Computed values

Crystal	Theory	Remark	ΔE_seg (reference: same defect in bulk RhAl, negative = segregation favored) [eV]
diffusion of the pair of substitutional Ti and a vacancy on Rh sites along the Σ3 (111)[1-10] symmetric tilt grain boundary in CsCl-type RhAl	r²SCAN	not checked against measurements; not relaxed in its magnetic state	-1.75